First-principles data

| Compound | Space group | Method | Result |
|---|---|---|---|
| hexagonal Al₂Zn₃Ca | P6/mmm | r²SCAN | mean Bader charge (Ca) 1.33 e; mean Bader charge (Zn) -0.92 e; mean Bader charge (Al) 0.71 e |
| cubic Al₁₆Rh₇Sc₆ | Fm-3m | r²SCAN | mean Bader basin volume (Sc) 13.0 Å³; mean Bader basin volume (Rh) 34.0 Å³; mean Bader basin volume (Al) 9.3 Å³ |
| tetragonal Pt₄Pd₃Ti | I4/mmm | r²SCAN | electrons per atom (filled shells, Ti 3d) 2.7; band centre from the Fermi level (filled shells, Ti 3d) -3.01 eV; electrons per atom (filled shells, Pd 4d) 9.3; band centre from the Fermi level (filled shells, Pd 4d) -2.92 eV; electrons per atom (filled shells, Pt 5d) 9.0; band centre from the Fermi level (filled shells, Pt 5d) -3.37 eV |
| hexagonal Al₃Mg₆Ba₂ | P-62m | r²SCAN | states at the Fermi level per eV per atom of its element (Ba 5d) 0.86; states at the Fermi level per eV per atom of its element (Al 3p) 1.24 |
| monoclinic InNi₂Ge | P2₁/m | r²SCAN | volume 15 Å³ per atom |
| hexagonal K₃Se₂S | P-62m | HSE | computed least direct gap 2.23 eV; computed band gap with spin-orbit coupling 1.59 eV; computed least direct gap with spin-orbit coupling 2.12 eV |
| Rb2UOS3 | Immm | r2SCAN shifted to the HSE06 gap with spin–orbit coupling | computed onset above band gap 0.08 eV; onset of direct absorption at 10 per μm 2.28 eV; direct absorption at 589 nm 6.1 per μm; efficiency of an ideal solar cell 0.5 μm thick by direct absorption 31.2 % |
| hexagonal MnTi₆Se₂ | P-62m | r²SCAN | magnetisation 0.20 T; spin polarisation at Fermi level -14 % |
| orthorhombic ZnCs₂SiSe₄ | Fddd | r2SCAN+rVV10 | distance to the next valence band 0.00 eV |
| tetragonal FeMn₂ | I4/mmm | r²SCAN | permittivity at 633 nm (ε1) -7.7; permittivity at 633 nm (ε2) 17 |
| tetragonal MnLiFrS₂ | I-4m2 | r2SCAN+rVV10 | net moment 0.0 μB per atom |
| K3NiO2 | P41212 | r²SCAN | energy above hull 0.0 meV/atom; cohesive energy 3.31 eV/atom; density 2.77 g/cm³ |
| monoclinic Pt₃Rh₄W₂ | C2/m | r²SCAN | interband ε2 (3 eV) 24; interband ε2 (5 eV) 7.8 |
| Zr4FeIr | I422 | r²SCAN | bulk modulus 126 GPa |
| ScCu2Al | Fm-3m | r²SCAN | reflectance (450 nm) 35 %; reflectance (550 nm) 50 %; reflectance (633 nm) 58 %; reflectance (650 nm) 59 % |
| hexagonal Al₂ZnHf₆ | P-62m | r²SCAN | mean Bader charge (Hf) 0.71 e; mean Bader charge (Zn) -1.74 e; mean Bader charge (Al) -1.27 e |
| triclinic CrO₅P | P-1 | r2SCAN+U+rVV10 shifted to the HSE06 gap | refractive index at 589 nm (at 29° from b) 2.87; refractive index at 589 nm (at 24° from c) 2.29; refractive index at 589 nm (at 28° from a) 3.16 |
| trigonal ZrPaI₆ | P-31m | r2SCAN+rVV10 | distance to the next valence band of its spin 0.42 eV |
| orthorhombic IrCa₅ | Pnma | r²SCAN | states at Fermi level with spin-orbit coupling 0.64 per eV per atom; cohesive energy with spin-orbit coupling 3.02 eV/atom |
| orthorhombic ordered Zr₁.₅Ti₀.₅Bi | Immm | r²SCAN | resistivity times mean free path along worst axis 37.4 ×10⁻¹⁶ Ω m² |
| cubic TaZr₇ | Fm-3m | r²SCAN | states at Fermi level with spin-orbit coupling 1.34 per eV per atom; cohesive energy with spin-orbit coupling 5.69 eV/atom |
| 2H-AgInO2 | P63/mmc | r2SCAN shifted to the HSE06 gap | refractive index at long wavelengths 2.15; electronic permittivity 4.61; refractive index at 589 nm 2.23; birefringence at long wavelengths 0.076; birefringence at 589 nm 0.100; onset of direct absorption at 1 per μm 3.50 eV |
| tetragonal Rb₅O₂Cl | I4/mcm | r2SCAN+rVV10 | energy of formation -1.4 eV per atom |
| orthorhombic GaInMnO₄ | Imma | r2SCAN+U shifted to the HSE06 gap | refractive index at long wavelengths 1.98; electronic permittivity 3.94; refractive index at 589 nm 2.05; birefringence at long wavelengths 0.037; birefringence at 589 nm 0.045; onset of direct absorption at 1 per μm 2.71 eV |
| monoclinic Ga₂Ca₆O | P2₁/c | r²SCAN | states at the Fermi level 0.45 per eV per atom |
| monoclinic ZnTeI | C2/m | r2SCAN+rVV10 | electrons per atom (filled shells, Zn 3d) 10; band centre from the valence band top (filled shells, Zn 3d) -6.92 eV; electrons per atom (filled shells, Te 5s) 1.9; band centre from the valence band top (filled shells, Te 5s) -11.04 eV; electrons per atom (filled shells, Te 5p) 4.5; band centre from the valence band top (filled shells, Te 5p) -2.45 eV |
| orthorhombic Ga₂SrO₄ | Ama2 | r2SCAN shifted to the HSE06 gap | refractive index at 589 nm (along a) 1.74; refractive index at 589 nm (along b) 1.76; refractive index at 589 nm (along c) 1.77 |
| Hf2Pt2InBi | I-42d | r²SCAN | hole mass (in the ab plane) 0.69 m_e; hole mass (along c) 0.70 m_e |
| tetragonal Pt₂TiMgSr | I-4m2 | r²SCAN | absorption of a small sphere in water (400 to 700 nm) 17 μm²/μm³; absorption of a small sphere in water (700 to 1350 nm) 6.7 μm²/μm³ |
| tetragonal InNb₂Ti | P4/mmm | r²SCAN | mean Bader charge (Ti) 1.03 e; mean Bader charge (Nb) -0.01 e; mean Bader charge (In) -1.00 e |
| trigonal In₃Ag₈Y | P3m1 | r²SCAN | width of hyperbolic range 0.00 eV; mean interband ε2 from 800 to 2500 nm 83 |
| Mg5RhAu4 | P4/mmm | r²SCAN | colour CIELAB (L*) 92; colour CIELAB (a*) 0.00; colour CIELAB (b*) 4; colour CIELAB (C*) 4 |